Calculated properties

r²SCAN+rVV10 gives the cesium lithium copper bromide Cs$_3$LiCu$_2$Br$_8$ (P$\bar{3}$m1) an E$_f$ of -1.28 eV atom⁻¹.

Experiment gives PdCl2 (phase not stated) a formation enthalpy of -199 kJ/mol (298 K). r²SCAN+rVV10 predicts that beta-PdCl2 (R-3) has an E$_f$ of -0.71 eV atom⁻¹.

r2SCAN predicts that the Nb-Ni-Zn compound NbNi$_{14}$Zn (P4/mmm) has an E$_f$ of -0.06 eV atom⁻¹.

r2SCAN gives the Sr-Pt-Au compound Sr$_8$PtAu$_2$ (C2/m) an E$_f$ of -0.52 eV atom⁻¹.

r²SCAN+rVV10 gives the zinc neptunium bromide ZnNpBr$_6$ (P$\bar{3}$1m) an E$_f$ of -1.34 eV atom⁻¹.

r2SCAN gives the Ba-Ag-Sn compound Ba$_3$Ag$_2$Sn$_3$ (Cmcm) an E$_f$ of -0.60 eV atom⁻¹.

r2SCAN gives Fe$_2$As$_3$S (Pm) an E$_f$ of -0.23 eV atom⁻¹.

r2SCAN gives the silver aluminum fluoride Ag$_4$AlF$_7$ (C2/m) an E$_f$ of -2.04 eV atom⁻¹.

r2SCAN gives the Mg-Cu-Al compound Mg$_2$CuAl (P4mm) an E$_f$ of -0.05 eV atom⁻¹.

r²SCAN+rVV10 gives the rubidium potassium sodium iodide Rb$_2$K$_3$NaI$_6$ (C2/m) an E$_f$ of -1.65 eV atom⁻¹.

r2SCAN predicts that the Ba-Pd-In compound Ba$_2$Pd$_5$In$_4$ (Fmmm) has an E$_f$ of -0.66 eV atom⁻¹.

r2SCAN gives SnTi$_4$C$_2$P (P$\bar{6}$m2) an E$_f$ of -0.98 eV atom⁻¹.